Calculated properties

Compound & Symmetry & Case & Theory & Remark & Result \\
\hline
low-cristobalite SiO$_{2}$(101) (single-silanol coverage: 4.9 nm⁻²) & - & band of the umbrella of CH3 bonded to Si (3 modes per cell) at the reacting site before the step O-SiMe3* + ZrCl4 → O-ZrCl3* + SiMe3Cl (earlier: SiMe3(NMe2) binds at O-H and loses NMe2 as HNMe2), A$_{cell}$ = 1.6 nm² & r2SCAN+rVV10 & such values missed their lab check in r2SCAN+rVV10 & intensity-weighted mean harmonic frequency 1272 cm^-1; ω$_{harm}$ (D in place of H) 1013 cm^-1 \\
H/Si(001)-(2×1) (fully covered apart from the reacting sites) & - & band of the antisymmetric Ge-H stretch of GeH3 bonded to Ge (mixed with the antisymmetric Ge-H stretch of GeH3 bonded to Si; 2 modes per cell) at the reacting site after the step Ge2H6(g) → GeH3* + GeH3* (at the two atoms of one dimer (bare Si and bare Ge)), A$_{cell}$ = 2.4 nm² & DFT (PBEsol) & the product may have lower forms & intensity-weighted mean harmonic frequency 2087 cm^-1 \\
amorphous InGaZnO$_{4}$ slab bearing 6.9 OH per square nanometer of surface & - & band of the rock of CH3 bonded to C (mixed with the rock of CH2 bonded to C and O; the 3rd highest in wavenumber of 3 such; 4 modes per cell) at the reacting site after the step O-H* + Si(OEt)4 → O-Si(OEt)3* + EtOH, A$_{cell}$ = 1.2 nm² & r2SCAN+rVV10 & such values missed their lab check in r2SCAN+rVV10; one small patch, and a learned potential made the glass; the product may have lower forms & intensity-weighted mean harmonic frequency 801 cm^-1; ω$_{harm}$ (D in place of H) 604 cm^-1 \\
β-Si$_{3}$N$_{4}$(0001) surface terminated with 6.0 NH$_{2}$ and 6.0 NH per nm² & - & band of the antisymmetric N-H stretch of weakly hydrogen-bonded NH2 bonded to Si (4 modes per cell) at the reacting site before the step Ru(chd)(CO)3 → Ru(chd)(CO)2* + CO (chd = 1,3-cyclohexadiene), A$_{cell}$ = 1.5 nm² & rev-vdW-DF2 & such values missed their lab check in r2SCAN+rVV10 & intensity-weighted mean harmonic frequency 3491 cm^-1 \\
wurtzite GaN & P6$_{3}$mc & $\mathrm{Mn_{Ga}}$-$\mathrm{S_{N}}$, charge 0, Cs symmetry, local vibrational mode: the 3rd highest of 3, mainly a stretch of Mn-S, in a phonon gap & PBEsol at r2SCAN's lattice & its lab check passed, but had no case like this & ν$_{harm}$ 383 cm^-1 \\
amorphous HfO$_{2}$ slab bearing 6.7 OH per square nanometer of surface & - & band of the O-H stretch of hydrogen-bonded OH bonded to Hf (one mode per cell) at the reacting site before the step O-H* + HfCl4 → O-HfCl3* + HCl, A$_{cell}$ = 1.2 nm² & DFT (PBEsol) & such values missed their lab check in r2SCAN+rVV10; one small patch, and a learned potential made the glass & ν̃_harm 3473 cm^-1 \\
bare Rh(111) & - & band of the O-H stretch of OH bonded to three Rh (one mode per cell) at the reacting site after the step H2O → OH* + H* (H2O dissociates at a bond to H), 1.0 nm² cell & r2SCAN+rVV10 & such values missed their lab check in r2SCAN+rVV10; the product may have lower forms & ν̃_harm 3749 cm^-1; Morse-corrected vibrational frequency 3548 cm^-1; ω$_{harm}$ (D in place of H) 2731 cm^-1 \\
hydroxylated alpha-Al$_{2}$O$_{3}$ (0001) carrying 15.3 × 10¹⁴ bridging OH/cm² & - & band of the umbrella of CH3 bonded to Al (the higher in wavenumber of 2 such; 4 modes per cell) at the reacting site after the step O-SiMe3* + Al2Me6 → O-Al2Me5* + SiMe4 (earlier: SiMe3(NMe2) binds at O-H and loses NMe2 as HNMe2), A$_{cell}$ = 1.4 nm² & rev-vdW-DF2 & such values missed their lab check in r2SCAN+rVV10; the product may have lower forms & intensity-weighted mean harmonic frequency 1177 cm^-1 \\